{"compound": "α-cristobalite SiO2(101) with 2.4 OSiMe3 and 2.4 OH per nm²", "system": "etch step (*O)Si(CH3)3 + HF(g) + H2O(g) → (*O)SiF(CH3)2 + CH4(g) + H2O(g) (HF replacing CH3, with H2O as the proton's relay), 1.63 nm² cell", "method": "r²SCAN+rVV10", "QTAIM charge of the reacting Si atom in the transition state [e]": 3.09, "QTAIM charge of the reacting C atom in the transition state [e]": -0.72, "QTAIM charge of the reacting F atom in the transition state [e]": -0.87, "QTAIM charge of the reacting O atom in the transition state [e]": -1.18}